Simulation summary

According to r2SCAN, Pa₃Cs₃As₂P₄ [P3̄m1] has a calculated density of 5.93 g/cm3, an E_hull (compound itself excluded from the hull) of 5 meV/atom and a cohesive energy per atom of 4.40 eV/atom.
At the r2SCAN level, Zn₂Au₃PtIr₄Ti₈ [Cmmm] shows a calculated density of 12.25 g/cm3, an E_hull (compound itself excluded from the hull) of 54 meV/atom, a cohesive energy per atom of 5.39 eV/atom and a total DOS at the Fermi energy of 0.79 per eV per atom.
According to r2SCAN, intermetallic Ni₅Rh₂Ga [P4/mmm] has a calculated density of 9.99 g/cm3, an E_hull (compound itself excluded from the hull) of 77 meV/atom, a cohesive energy per atom of 4.75 eV/atom and a total DOS at the Fermi energy of 0.44 per eV per atom.
At the r2SCAN level, TaSi₂P₄ [P6₃/mmc] shows a calculated density of 4.31 g/cm3, a cohesive energy per atom of 4.77 eV/atom and a total DOS at the Fermi energy of 0.339 per eV per atom.